Calculated properties

At the PBEsol level, a hafnium-for-tungsten substitution in CoPW (Pnma) (site fraction 1/8) shows an energy of substitution of -1.8 eV.

According to PBEsol, Zn substituting for Al (site 2 of 4) in InAl4As4Sb (Imm2) (1 in 12) (remark: doubtful: it includes the strain energy of another functional's geometry) has an energy of substitution of 0.9 eV.